DFT results

| Formula | Space group | Functional | Average DOS within approximately ±0.2 eV of the Fermi level [states/eV per atom] | Average Fermi velocity [10⁵ m/s] | Spin polarization P close to the Fermi level [%] | Maximum site-projected spin moment [μ_B] |
|---|---|---|---|---|---|---|
| tetragonal Fe₂NiAs (iron nickel arsenide) | I4/mmm | BLYP | 0.719 | 2.943 | -14.12 | 2.468 |